Within r²SCAN+rVV10//rev-vdW-DF2, the reaction RuO* → Ru* + O* on Ru(0001) (remark: this method puts whole depositions too far uphill) is found to have a reaction energy (each species adsorbed separately) of -0.65 eV. Within RPA@PBEsol//r²SCAN+rVV10, SiCl₄ on the (101) surface of α-cristobalite SiO₂ carrying 4.9 Si–H groups per nm² (adsorbed without dissociation, 0.61/nm²) (remark: not checked against measurements) is found to have an adsorption energy (negative if bound) of -0.24 eV. Within PBE0-D3(BJ)//ωB97X-D3(BJ), H atom elimination from GeH₃(SH) upon gas-phase electron capture to leave the GeH₂(SH)⁻ anion (remark: not checked against measurements) is found to have a thermochemical threshold energy at 0 K of 1.31 eV. Within r²SCAN on HSE06 geometries, a C-on-Si antisite defect complexed with a Si-site vacancy in 4H-SiC (4H polytype, charge -3, spin 1/2, on the hexagonal site of Si and the quasi-cubic site of Si, about Cs symmetry, nucleus: C with 4 Si at 1.87 to 1.91 Å, 2.91 Å from the atom with the most spin, mean of 2 alike) (remark: in a test radical the isotropic part was over 25% off the all-electron value) is found to have an isotropic ¹³C hyperfine coupling a of 24.2 MHz and an axial ¹³C hyperfine coupling b (A∥ = a + 2b) of 3.57 MHz. Within transition-state theory on ωB97M-V//r²SCAN+rVV10, the reaction WCl4* + H2 → WHCl3* + HCl on amorphous Si₃N₄ surface with 4.3 NH₂ and 4.3 NH groups per nm² after WCl₅ reacts with N-H* to form N-WCl₄* and release HCl (1.16 nm² supercell, gas pressure 10 Pa) (remark: not checked against measurements; its edge-sharing tetrahedra may be unusually reactive; one patch of a glass that a learned potential made; the slab has a lower form) is found to have a Arrhenius activation energy of the reaction from the adsorbed state (250 °C) of 1.38 eV, a log10 of the rate constant of the reaction from the adsorbed state in s⁻¹ (250 °C) of -2.8, a log10 of the reverse rate constant in s⁻¹ (250 °C) of 6.8, a Arrhenius activation energy of desorption of the gaseous product (250 °C) of 0.30 eV, a log10 of the rate constant of desorption of the gaseous product in s⁻¹ (250 °C) of 12.2 and a log10 of the reaction probability per collision (250 °C) of -15.8. Within GGA-PBEsol, As-site F in InAs (charge-neutral defect, F relaxed from the lattice site to an interstitial-like position next to a vacancy) (remark: the host's gap nearly or wholly closes in this functional; rough, as an atom is too loosely held to be harmonic) is found to have a stretching force constant between F and In (the 2 nearest In among the neighbors of F and of its starting site) of 3.0 eV/Å² and a stretching force constant between F and In (the 3rd to 4th nearest In among the neighbors of F and of its starting site) of -0.2 eV/Å². the fragmentation of gaseous InH⁺ to In⁺ and neutral H was studied in ωB97M-V//ωB97X-D3(BJ) (remark: not checked against measurements), where its dissociation energy at 0 K equals 0.22 eV. A Ga atom (bonded to 4 O at 1.82 to 1.89 Å) in a-InGaZnO₄ cooled at a rate of 3 × 10¹² K/s (quenched structure 8, no defects) was studied in r2SCAN meta-GGA (remark: such values missed their lab check; a learned potential made the glass), where its quadrupole coupling C_Q of ⁷¹Ga equals 18.0 MHz and its field-gradient asymmetry η equals 0.21. An O atom (bonded to 4 Zn; 2.42 Å from the defect) at an O vacancy (charge +2; the missing O was bonded to 4 Zn; nearest metals Zn at 1.9 Å, Zn at 2.4 Å, Zn at 2.7 Å, Zn at 2.8 Å and Ga at 3.1 Å) in amorphous oxide of Ga and Zn in the atomic ratio 1:5 was studied in r2SCAN meta-GGA (remark: not checked against measurements; a learned potential made the glass; includes a lasting rearrangement of the glass; without the cell's charged background, about 0.2 eV higher per unit of positive charge; with the core hole its sign may differ), where its initial-state O 1s binding-energy shift (relative to its element's mean in the defect-free film) equals 0.82 eV and its initial-state O 1s binding-energy shift (relative to the same atom without the defect) equals 0.74 eV. dissociative electron attachment to gas-phase IrBr(CO)₂ producing IrBr(CO)⁻ and CO was studied in ωB97M-V//ωB97X-D3(BJ) (remark: not checked against measurements), where its thermochemical threshold energy at 0 K equals -0.95 eV. gaseous IrS (name: iridium monosulfide) was studied in ωB97M-V//ωB97X-D3(BJ), where its ground-state spin multiplicity equals 4. Within PBEsol ΔSCF on r²SCAN+rVV10 geometries, a Si atom (bonded to N and 3 C; one of 2 alike) of intact adsorbed SiMe3(NHSiMe3) on clean monoclinic ZrO₂(1̄11) surface (θ = 0.75 nm⁻²) (remark: not checked against measurements; at best metastable, as a reacted form is lower) is found to have a core-level Si 2p3/2 binding-energy shift (relative to Si bonded to N and 3 C in gaseous SiMe3(NHSiMe3)) of 0.09 eV. the reaction HCl* → Cl* + H* on Si-terminated CoSi2(111) precovered with 2.0 Co(Cp) per nm² (supercell area of 1.49 nm²) was studied in harmonic transition-state theory on RPBE//rev-vdW-DF2 (remark: the barrier may be too low, as DFT didn't follow the whole path), where its log10 of the forward rate constant in s⁻¹ (200 °C) equals 12.7, its log10 of the forward rate constant in s⁻¹ (300 °C) equals 12.8, its log10 of the forward rate constant in s⁻¹ (400 °C) equals 12.9 and its log10 of the backward rate constant in s⁻¹ (300 °C, per site at unit coverages) equals 5.8. Within r²SCAN+rVV10, the reaction N-H* + Hf(NMe2)4 → N-Hf(NMe2)3* + HNMe2 (first ligand exchange) on aminated monoclinic HfO2(001), with 3.8 bridging NH2 and 3.8 bridging OH per nm² (1.06 nm² supercell) (remark: not checked against measurements) is found to have an adsorption energy before reaction (negative if bound) of -1.54 eV, a reaction energy (from the separated reactants to the separated products) of -1.12 eV, a reaction energy (from the separated reactants to the separated products, at the best site found) of -1.32 eV, a reaction energy (from the separated reactants to the adsorbed products, before desorption) of -1.63 eV and a desorption energy of the gaseous product of 0.51 eV. Within HSE06-D3(BJ)//r²SCAN+rVV10 with a CCSD(T) cluster correction, the reaction SiH3* + H* → SiH2* + H2(g) (elimination from an adsorbed fragment; the group's H leaves with the other site's H) at two neighbouring rebonded atoms at a step's foot (Si-SiH3 and Si-H) on otherwise hydrogen-covered silicon (001)-(2×1) surface with SB steps in the rebonded configuration (4.73 nm² supercell) (remark: not checked against measurements) is found to have an activation barrier of 3.39 eV and a reverse barrier (from the adsorbed products) of 2.13 eV. rock salt AlN with Dy on 4.17% of the cation sites (stress-free, one quasi-random Al46Dy2N48 cell) was studied in r²SCAN+rVV10, where its volume per cation site equals 17.07 Å³. One H2 molecule in Si₂₈B₂₄N₅₄C₈H₁₀ model of amorphous SiBCN with 8 at.% hydrogen (transition state at the bottleneck of one cell, in a ring of 4 Si, 3 B and 7 N atoms, centered 1.89 Å from the nearest atom of the unperturbed glass, shortest contact H–N 1.93 Å) was studied in r²SCAN+rVV10 (remark: the glass is a bond-switching model; for the intact gas, which may also react with the glass), where its Bader charge of the molecule equals -0.04 e, its bond length in the molecule equals 0.738 Å, its largest displacement of an atom of the glass equals 0.41 Å and its strain energy of the glass equals 0.32 eV. Within r²SCAN+rVV10, multilayer MoSe₂ with 4 layers in an AbA–CaC–BcB–CbC arrangement (bottom-up stacking notation, uppercase anions) (remark: not checked against measurements) is found to have a valence band maximum relative to the vacuum above (at Γ) of -5.208 eV, a share of the valence band maximum on layer 1 from the bottom of 19 %, a share of the valence band maximum on layer 2 from the bottom of 50 %, a share of the valence band maximum on layer 3 from the bottom of 27 %, a share of the valence band maximum on layer 4 from the bottom of 4 % and a conduction band minimum relative to the vacuum above (at 0.56 of the way from Γ to K) of -4.097 eV. electron-impact ion-pair formation from gas-phase MnOCl giving MnO⁺ and Cl⁻ was studied in PBE0-D3(BJ)//ωB97X-D3(BJ) (remark: not checked against measurements), where its thermochemical threshold energy at 0 K equals 8.83 eV. Within r²SCAN-D4//ωB97X-D3(BJ), the product-side complex on the gas-phase silylation pathway from IrCl₃ + Si₂H₆ to Ir(SiH₃)Cl₂ + SiH₃Cl (2S+1 = 3) (remark: not checked against measurements; strong spin-orbit coupling is left out) is found to have an enthalpy at 298 K relative to the separated reactants of -193.5 kJ/mol. Within PBEsol + transition-state theory with r²SCAN vibrations, ZrSi2 [Cmcm] (stoichiometric crystal) (remark: the same calculation in r2SCAN missed its lab check on diffusion in compounds; a lower path may exist) is found to have a Arrhenius activation energy at 300 °C of the net-transport (not tracer) diffusivity of Si (along a) of 2.46 eV, a log10 of the net-transport (not tracer) diffusivity of Si in cm²/s at 100 °C (along a) of -34.0, a log10 of the net-transport (not tracer) diffusivity of Si in cm²/s at 300 °C (along a) of -22.4 and a log10 of the net-transport (not tracer) diffusivity of Si in cm²/s at 400 °C (along a) of -19.2. a shorted capacitor of polar (Pca21) HfO2 (111) between Pt(111) electrodes (6 cation planes thick, fcc Pt strained to fit the film, abrupt single-domain model, polarization counted from cubic fluorite, at the interface that the polarization points toward) was studied in r²SCAN+rVV10 (remark: not checked against measurements; an electrode reconstructed), where its areal density of contacts from the film's O to the electrode's Pt equals 4.5 per nm², its shortest length of contacts from the film's O to the electrode's Pt equals 2.06 Å, its mean length of contacts from the film's O to the electrode's Pt equals 2.06 Å, its areal density of contacts from the film's Hf to the electrode's Pt equals 29.0 per nm², its shortest length of contacts from the film's Hf to the electrode's Pt equals 2.83 Å and its mean length of contacts from the film's Hf to the electrode's Pt equals 3.30 Å. The reaction SiH4(g) → SiH3* + H* (dissociative adsorption) at the two atoms of one dimer (bare Si and bare Si) on clean Si(001)-2×1, with one As atom just under the site (2.36 nm² cell) was studied in transition-state theory on rev-vdW-DF2//r²SCAN+rVV10 (remark: r2SCAN+rVV10 missed its lab check on barriers), where its log10 of the rate of crossing the barrier in s⁻¹ (from the gas at 1 Torr, per free site, 400 °C) equals 1.9, its log10 of the rate of crossing the barrier in s⁻¹ (from the gas at 1 Torr, per free site, 600 °C) equals 2.2, its log10 of the rate of crossing the barrier in s⁻¹ (from the gas at 1 Torr, per free site, 800 °C) equals 2.4, its log10 of the rate of crossing the barrier in s⁻¹ (from the gas at 1 Torr, per free site, 1000 °C) equals 2.6, its log10 of the rate constant of crossing the barrier in s⁻¹ (from the adsorbed state, 400 °C) equals 9.3 and its log10 of the rate constant of crossing the barrier in s⁻¹ (from the adsorbed state, 600 °C) equals 10.0. Within RPBE//rev-vdW-DF2, SiH₂Cl₂(ads) → SiH₂Cl(ads) + Cl(ads) on the Mo(111) surface (remark: not checked against measurements) is found to have a reaction energy (each species adsorbed separately) of -2.00 eV.